As vacancy near the Al₂O₃/Ga-terminated GaAs(001) interface, 1.7 Å into the GaAs from interface 1, the upper cation-terminated (001) face of GaAs against Al2O3 by HISS (remark: one site in one model; the defect moves or rebonds away from this site; includes a wider rearrangement of the stack; a lower state of another sort isn't counted; the same calculation in HSE06 missed its lab check) => transition level above valence band of GaAs (+1/-1) 1.12 eV